DFT results

polar Pca2₁ Hf$_{0.25}$Zr$_{0.75}$O$_2$ containing Y on 6.25% of cation sites together with compensating O-site vacancies on 1.56% of O sites, zero stress, one Zr$_{23}$Hf$_7$Y$_2$O$_{63}$ SQS supercell, coherent switching, oxygen moving across the cation planes, Pbcm pathway
functional: HSE06 on r2SCAN+rVV10 geometries
remark: not checked against measurements
transition-state energy for polarization switching, relative to the initial polar state: 169.3 meV per formula unit

SrTiO$_3$/CaTiO$_3$ superlattice (perovskite structure, (001) orientation), alternating 1 and 3 cation layers, stress-free, SG Pmc2₁ (No. 26), pseudocubic a ≤ b
functional: LDA
remark: not checked against measurements; the cell is polar, so this may be a frozen ferroelectric's response; omits the quantum motion that keeps real SrTiO3 non-polar
ionic polarization calculated from formal charges: 2.9 μC/cm2

1.4×10²¹ cm⁻³ Zn-doped InAlP$_2$ (P-4m2 host, In-site dopant fraction 12.5%), ordered alloy, periodically repeated neutral dopants, lattice constants fixed at the undoped r2SCAN values, no SOC
functional: r²SCAN
remark: not checked against measurements
ε$_v$ − ε$_F$: 0.276 eV
energy difference between the conduction band edge and the Fermi level (E$_c$ − E$_F$): 2.197 eV

reaction Al(CH3CH(CH2)CH3)3I* → Al(CH3CH(CH2)CH3)3* + I* on Al/Cu-terminated θ-CuAl2(101)
functional: r2SCAN+rVV10//rev-vdW-DF2
remark: the same calculation in rev-vdW-DF2 missed its lab check; no saddle was found on the path
energy barrier of the proposed pathway from the adsorbed reactant: 0.16 eV

Si vacancy with added H near the interface of Si$_3$N$_4$ on Si(001), 3.8 Å from interface 1 on the Si side
functional: HISS
remark: one site in one model; shallow levels aren't counted; the passivant doesn't stay bonded at the defect; includes a wider rearrangement of the stack; its rebonding leaves an atom further out short of a bond; a broken-symmetry spin state
thermodynamically stable charge state with the Fermi level at the Si valence band maximum: 2 e
stable charge state at the Si CBM: -1 e

single Ni atom adsorbed on Ag(111) at a biaxial strain of −1.5%
functional: transition-state theory on RPBE with r2SCAN+rVV10's prefactor
remark: not checked against measurements; only a scale, as the barrier is under 3 kT
site-to-site jump frequency per path along the easiest direction at 25 °C: 3.2e+11 s⁻¹
site-to-site jump frequency per path along the easiest direction at 100 °C: 4.6e+11 s⁻¹
site-to-site jump frequency per path along the easiest direction at 250 °C: 7.1e+11 s⁻¹
site-to-site jump frequency per path along the easiest direction at 400 °C: 9e+11 s⁻¹

Mg1 Se8 Zn7 [F$\bar{4}$3m], point defect $\mathrm{Re_{Mg}}$, ordered alloy
functional: r2SCAN with HSE06 band edges
remark: spin-orbit coupling matters here, and is left out; less sure for a partly filled d or f shell; a charge may not be stable; the host's gap may be too narrow
(+3/+2) triple donor level above the valence band: 0.20 eV
(+3/+2) triple donor level below the conduction band: 2.29 eV

bare Ge(100), with buckled dimers (p(2×2)), reaction AlCl3 → AlCl2* + Cl* (dissociative adsorption), slab model with a 1.28 nm² lateral cell
functional: r2SCAN+rVV10
remark: this method missed its lab check on barriers; the saddle may be that of another motion
E$_a$ from the adsorbed state: 0.55 eV
energy of the transition state above the separated reactants: -1.23 eV
reverse barrier: 0.04 eV
overall reaction barrier, maximum energy rise from any state to a subsequent state: 0.55 eV

non-crystalline Ga-Zn oxide of metal composition Ga:Zn = 1:1, H atom (neighbours Ga at 1.56 Å (which has 3 O); nearest O at 2.78 and 2.80 Å) at an O vacancy holding one H (charge -1; as H on metal; the missing O was bonded to 1 Ga and 3 Zn; nearest metals Ga at 1.8 Å, Zn at 2.6 Å, Zn at 2.6 Å, Zn at 2.7 Å and Ga at 2.8 Å)
functional: r²SCAN
remark: such values missed their lab check, which had only other elements; a learned potential made the glass; metals trap two of the electrons; includes a lasting rearrangement of the glass
²H NMR quadrupolar coupling parameter C_Q: 0.074 MHz
quadrupolar asymmetry parameter η$_Q$: 0.02

gas-phase reaction Sc(OH)Br$_2$ + H$_2$O → Sc(OH)$_2$Br + HBr
functional: collision-limit rate theory on PBE0-D3(BJ)//ωB97X-D3(BJ)
remark: the same calculation in ωB97M-V missed its lab check on rates; no saddle was found, and the real rate may be far lower; the pair may be trapped as a complex
log10 of an upper bound on the high-pressure-limit rate coefficient in cm³ molecule⁻¹ s⁻¹ at 100 °C: -15.1
log10 of an upper bound on the high-pressure-limit rate coefficient in cm³ molecule⁻¹ s⁻¹ at 200 °C: -13.8
log10 of an upper bound on the high-pressure-limit rate coefficient in cm³ molecule⁻¹ s⁻¹ at 300 °C: -12.9
log10 of an upper bound on the high-pressure-limit rate coefficient in cm³ molecule⁻¹ s⁻¹ at 400 °C: -12.2

α-cristobalite SiO2(101) with 4.9 single silanols per nm², surface O atom (bonded to Si, and to Ti of the adsorbate; 0.3 Å below the adsorbate-free surface's top heavy atom) beside the adsorbed product of the step O-SiMe3* + Ti(OiPr)4 → O-Ti(OiPr)3* + SiMe3(OiPr) (earlier: SiMe3(NMe2) binds at O-H and loses NMe2 as HNMe2), coverage 0.61 per nm²
functional: r2SCAN on r2SCAN+rVV10 geometries
remark: the product may have lower forms
Bader effective charge of oxygen in the ground state: -1.42 e
net Bader charge of the core-ionized oxygen atom, core-hole charge included: -0.83 e

corundum (Al$_2$O$_3$), $\mathrm{Ga_{Al}}$-$\mathrm{La_{Al}}$ complex, q = -2
functional: r²SCAN
remark: such values missed their lab check, which had only other elements
initial-state shift in Al 2p core-electron binding energy (ΔCEBE) from its perfect-crystal value, for a single atom 2.5 Å from the defect center: -1.05 eV
initial-state shift in Al 2p core-electron binding energy (ΔCEBE) from its perfect-crystal value, for a single atom 4.1 Å from the defect center: -0.96 eV